DFT results

Calculations on the reaction Si-CH3 + HBr → Si-Br + CH4 of one molecule with one Si-CH3 bond in OSG (SiCOH) with one methyl group per three Si atoms (modeled as Si₃₀C₁₀O₅₅H₃₀) (prior to cleavage of a single 1.84 Å Si–C bond chosen for a low-lying transition state, molecule next to it, target Si bearing 3 O and 1 C, departing C bearing 3 H and 1 Si at 111°, 111° and 111° to that bond) with r2SCAN+rVV10 (remark: the glass is a bond-switching model) yield a distance from the attacked Si to the leaving C of 1.83 Å, a distance from the attacked Si to the molecule's Br of 4.15 Å, a distance from the molecule's Br to the transferred H of 1.45 Å and a distance from the leaving C to the transferred H of 3.95 Å.
With r2SCAN+rVV10, we obtain for the reaction Si-C + CH3OH → Si-OCH3 + H-C of one molecule with one Si-C bond in amorphous Si-O-C network in which 9% of the atoms are C and none are H (model stoichiometry Si₄₂C₁₀O₆₄) (at one 1.93 Å bond picked as typical, with the attacked Si bonded to 2 O and 2 C, and the leaving C to 4 Si at angles of 109°, 113° and 117° to the bond, with the molecule beside it, before it reacts) (remark: the glass is a bond-switching model; other bonds change too) a distance from the attacked Si to the leaving C of 1.93 Å, a distance from the attacked Si to the molecule's O of 4.05 Å, a distance from the molecule's O to the transferred H of 0.97 Å and a distance from the leaving C to the transferred H of 5.26 Å.
With r2SCAN+rVV10, we obtain for the reaction Si-C + CH3OH → Si-OCH3 + H-C of one molecule with one Si-C bond in a-SiBCN (8 at.% H, Si₂₈B₂₄N₅₄C₈H₁₀ supercell) (product configuration for scission of one 1.9 Å bond selected as typical, originally with 3 N and 1 C on the attacked Si and 2 B and 2 Si on the outgoing C, whose other bonds lay at 99°, 107° and 119° to it) (remark: the glass is a bond-switching model) a distance from the attacked Si to the leaving C of 3.58 Å, a distance from the attacked Si to the molecule's O of 1.65 Å, a distance from the molecule's O to the transferred H of 3.65 Å and a distance from the leaving C to the transferred H of 1.11 Å.